With PBEsol+SOC, we obtain for CrIr (P4/mmm, no. 123) a DOS within ~0.2 eV of E$_{F}$ of 0.953 states/eV per atom. Calculations on cubic ReO$_{3}$ (Pm-3m, no. 221) with HSE06 yield a DOS within ~0.4 eV of E$_{F}$ of 0.206 states/eV per atom. Calculations on Co$_{2}$Pt$_{2}$Cu$_{5}$ (Imm2, no. 44) with vdW-DF-C09 yield a DOS within ~0.4 eV of E$_{F}$ of 0.849 states/eV per atom, a spin polarization near E$_{F}$ of -61.06 % and a largest local spin magnetic moment μ$_{spin}$ of 1.762 μB. With GGA-PBEsol, we obtain for neutral Ir on the Zn site (Ir$_\text{Zn}$) in Hf$_{4}$Ir$_{3}$Zn (I4/mmm, no. 139) (32-atom simulation cell, with respect to the elemental phases) an E$_{f}$ of -0.99 eV. Calculations on Cs$_{3}$KHf$_{4}$Te$_{8}$ (R3m, no. 160) with PET-OMat-S (machine-learned potential) yield a K$_{0}$ of 31 GPa. Calculations on a sheet of TaMoS2Se2 (P2/m) (3 layers) with LDA yield a DOS within ~0.2 eV of E$_{F}$ of 0.554 states/eV per atom. Calculations on vanadium incorporated on the Mn sublattice (next to 4 Co and 4 Mn) in Mn$_{2}$CoAl (F-43m, no. 216) (sublattice concentration 1/16) with HSE06 (remark: doubtful) yield a calculated energy gap between occupied and unoccupied states of 0.000 eV, a net magnetic moment of the simulation cell (spin only) of 62 μB and a largest local spin magnetic moment μ$_{spin}$ of 3.841 μB. Calculations on Au incorporated on the Sn sublattice (Au$_\text{Sn}$) in Sr$_{2}$SnO$_{4}$ (P4$_{2}$/ncm, no. 138) (sublattice concentration 1/4) with HSE06 yield an a of 5.816 Å, a c of 12.31 Å, an average of the 6 shortest interatomic distances from the doping site of 2.078 Å and a lattice volume change on a per-atom basis of 0.323 %. With HISS, we obtain for the (100) facet of BeCdSe$_{2}$ (Pmn2$_{1}$, no. 31) (d$_{slab}$ = 7.8 Å) an E$_{vac}$ − E$_{CBM}$ of 3.31 eV. Calculations on Mn$_{2}$CoAl$_{2}$B$_{2}$ (Cmmm, no. 65) with LDA yield a calculated band gap of 0.00 eV. With r2SCAN+D3(BJ)+SOC, we obtain for As incorporated on the Te sublattice (As$_\text{Te}$) in Ga$_{4}$SnSb$_{2}$Te (I-42m, no. 121) (sublattice concentration 1/4) (remark: doubtful: it includes the strain energy of another functional's geometry) a substitutional energy of 0.22 eV. With GGA-PBEsol, we obtain for a neutral Sc-site vacancy (V$_\text{Sc}$) (site 1 of 4) in Y$_{3}$Sc$_{4}$InN$_{8}$ (Cm, no. 8) (32-atom simulation cell, with respect to the elemental phases) (remark: doubtful) an E$_{f}$ of 9.35 eV. With r²SCAN, we obtain for the (10-10) facet of Mg$_{3}$ZrCu$_{4}$ (R-3m, no. 166) (d$_{slab}$ = 6.4 Å) an average distance from each atom to its closest neighbor of 2.612 Å, a slab thickness between the outermost nuclei of 5.270 Å and a shortest interatomic distance d$_{min}$ of 2.463 Å. With HSE06, we obtain for the (100) surface of MgHgTe2 (Pmn21) (6.9 Å film) a calculated band gap of 2.22 eV. With r²SCAN, we obtain for Mn incorporated on the Si sublattice (Mn$_\text{Si}$) in Ge$_{3}$Si (R-3, no. 148) (sublattice concentration 1/16) a substitutional energy of 0.37 eV. Calculations on Si incorporated on the B sublattice (Si$_\text{B}$) in CaInB$_{2}$O$_{6}$ (R-3, no. 148) (sublattice concentration 1/8) with r²SCAN yield a DOS within ~0.4 eV of E$_{F}$ of 0.443 states/eV per atom.